Crystal; Space group; System; experiment; Theory; Remark; Result
Hf4PtS8Se2; Cm; sheet, 2 layers; -; r²SCAN+D3(BJ)-ATM; -; calculated band gap 1.0 eV
Ga2SeS; R3m; sheet, 2 layers; -; MACE-MPA-0+D3(BJ) (machine-learned potential); -; cleavage energy Ecl 0.3 J/m^2
CaZrSi2; Amm2; (010) surface, 4.1 Å film; -; DFT-PBE; -; work function φ 3.5 eV
(0001) dhcp Co surface; -; 4.0-Å-thick slab; -; DFT-PBE; -; "density of states N(E) averaged over approximately EF ± 0.2 eV 0.740 states/eV per atom; degree of spin polarisation around EF -56.36 %; highest spin moment of any atom 1.732 μB"
GaAlSeS; No. 156; point defect Ge_Ga (next to 1 Ga and 3 S), 1/8 substitution; -; DFT-HSE06; -; "calculated largest energy gap near the Fermi level 0.702 eV; calculated occupied-unoccupied gap 0.000 eV"
RbO3Cl; R3m; -; -; HSE06@PBE; -; "calculated largest energy gap near the Fermi level 7.054 eV; calculated occupied-unoccupied gap 7.054 eV"
LiCr3O8; Pnnm; Be substituting for Li, 1 in 4; -; DFT-PBEsol; not the ground state; substitution energy E_sub 0.2 eV
Al₃BiO₆; No. 146; -; -; SCAN; -; cell volume per atom 10 Å^3/atom
(010) Al₂GaP₂As surface; No. 44; 7.9-Å-thick slab; -; RPBE+D3; -; electron affinity χ 4.0 eV
WO₃; No. 129; -; "a = 5.25, c = 3.915 Å (tetragonal, above 700 °C); WO3 (P21/c): density = 7.16 g/cm³ (specific gravity)"; DFT-PBE; -; "unit cell dimension a 5.343 Å; mass density 6.718 g cm⁻³; mean nearest-neighbor separation 1.830 Å; W–neighbour distance averaged over the 5 closest atoms 1.878 Å"
zinc-blende SiC; -; neutral point defect V_Si, calculated in a cell of 32 atoms; -; DFT-PBE; -; "total magnetization of the cell 2 μB; highest spin moment of any atom 0.139 μB"
TaNbWP₃; No. 156; point defect Pb_Ta, 1/4 substitution; -; DFT-r2SCAN; -; density of states N(E) averaged over approximately EF ± 0.4 eV 0.421 states/eV per atom
TiNbCN; No. 12; -; -; PET-MAD-S 1.6 (machine-learned potential); -; cell volume per atom 11 Å^3/atom
MnFeNi2; Pmmm; (110) surface, 6.3 Å film; -; DFT-PBE; -; surface energy γ 1.9 J/m^2
TiSnS₂Se₂; No. 8; -; -; DFT (LDA); -; density of states at the Fermi level 0.250 states/eV per atom
ZrPt₃SeS₇; -; two-dimensional crystal; -; DFT-r2SCAN; -; "mean nearest-neighbor separation 2.410 Å; thickness t measured between outermost atomic centres 2.990 Å; unit cell dimension a 7.085 Å; unit-cell edge length b 12.27 Å; Pt–neighbour distance averaged over the 6 closest atoms 2.418 Å; Zr–neighbour distance averaged over the 6 closest atoms 2.599 Å"
RbLaSn₂O₆; No. 123; -; -; SevenNet-0 (machine-learned potential); -; cell volume per atom 14 Å^3/atom
HfRu; -; (110) film, about 9 Å thick, with Al for the outermost Hf; -; DFT-PBEsol; -; density of states N(E) averaged over approximately EF ± 0.2 eV 0.575 states/eV per atom
1T-SnSe₂; No. 164; two-dimensional crystal, 2-layer-thick film; bulk SnSe2 (CdI2 type, P-3m1): smallest direct gap = 1.62 eV (single crystal, 300 K, forbidden direct transitions, optical absorption edge); MS2; -; calculated minimum direct band gap 1.213 eV
MoN; No. 194; -; -; DFT-r2SCAN; -; density of states N(E) averaged over approximately EF ± 0.4 eV 0.394 states/eV per atom
(100) Sr₄CuCoN₄ surface; No. 12; 18.6-Å-thick slab; -; DFT-r2SCAN; -; surface energy γ 0.7 J/m^2
LiAuSn; No. 194; point defect Cd_Au, doped with 25% cadmium; -; r²SCAN+rVV10; -; density of states N(E) averaged over approximately EF ± 0.4 eV 0.289 states/eV per atom
ordered Ba₀.₅Ca₀.₅Al₂; No. 47; neutral point defect Al_Ca, calculated in a cell of 24 atoms; -; DFT-PBEsol; -; density of states N(E) averaged over approximately EF ± 0.4 eV 0.504 states/eV per atom
Sn2CGe; R3m; Nb substituting for Sn (3-fold site), 1 in 14; -; PET-OMAD-S (machine-learned potential); -; substitution energy E_sub 0.1 eV
Zr3TiC4; Pm-3m; neutral Ti-on-Zr antisite, 32-atom cell; -; DFT-r2SCAN; -; density of states N(E) averaged over approximately EF ± 0.4 eV 0.141 states/eV per atom
(110) rock-salt ScBi surface; No. 225; 10.5-Å-thick slab; -; DFT-PBEsol; -; density of states N(E) averaged over approximately EF ± 0.2 eV 0.397 states/eV per atom
(112̄0) InGaZnO₄ surface; No. 160; 8.3-Å-thick slab; -; DFT-PBEsol; -; ionization energy 6.1 eV
GeO₂; -; film, in (101) orientation,, ~7 Å thick, outermost O replaced by Se; -; DFT-HSE06; -; calculated band gap 1.4 eV
Pb₅SnS₃Se₃; No. 1; point defect Cl_S (next to 5 Pb and 1 Sn), 1/6 substitution; -; DFT-PBEsol; -; "unit cell dimension a 4.278 Å; unit-cell edge length b 7.381 Å; c-axis length 11.10 Å; mean distance between the dopant and its 6 nearest neighbours 3.069 Å; relative change in volume per atom 1.306 %"
Mg₃ZnSn₂O₈; No. 6; -; -; rigid-ion Morse (force field); -; "Hill-averaged shear modulus GH 56.73 GPa; Young's modulus (Voigt–Reuss–Hill average) 149.9 GPa; highest Γ-point phonon frequency of the simulation cell 795.9 1/cm; ΔE_mix vs. Pbam Mg₂SnO₄ and Pbam Zn₂SnO₄ 2.203 meV/atom; Voigt-Reuss-Hill Poisson ratio ν_VRH 0.322; speed of sound (longitudinal, polycrystalline) 6.334 km s⁻¹"
Ge₂Sn; No. 156; -; -; DFT-PBE; -; "unit cell dimension a 4.265 Å; c-axis length 21.23 Å"
Cs₂H₄AsPO₈; No. 6; -; -; MACE-MPA-0+D3(BJ) (machine-learned potential); -; E_f -1.8 eV/atom